ZrSc₇Si (Fmm2, No. 42) was studied in PBEsol, where its E_f equals -0.14 eV atom⁻¹. The (010) surface of FeNi5 (Cmmm) (15.6 Å film) was studied in HSE06, where its magnetic moment equals 1.24 μB per atom. L12 Fe₃Pt(311) surface (6.6 Å thick) was studied in PBEsol, where its calculated band-gap energy equals 0.00 eV. Within r2SCAN+D4, MgCd₂Hg₂Te₅(112̄0) surface (R3m, No. 160) (4.6 Å thick) (remark: doubtful: it includes the strain energy of another functional's geometry) is found to have a surface energy σ of 0.27 J/m².